DFT results

LiNbO3-type LiTaO3, Rh atom occupying a Ta lattice site by DD-RSH-CAM → nearest-neighbour distance d_NN of Rh (neighbour: O), charge -4 2.21 Å, displacement of Rh from the lattice site in charge state -4 0.02 Å
yttrium aluminum garnet (Y3Al5O12), Rh atom occupying an Y lattice site by HSE06 hybrid DFT → nearest-neighbour distance d_NN of Rh (neighbour: O), charge -1 2.33 Å, displacement of Rh from the lattice site in charge state -1 0.09 Å, nearest-neighbour distance d_NN of Rh (neighbour: O), charge -2 2.05 Å, displacement of Rh from the lattice site in charge state -2 1.05 Å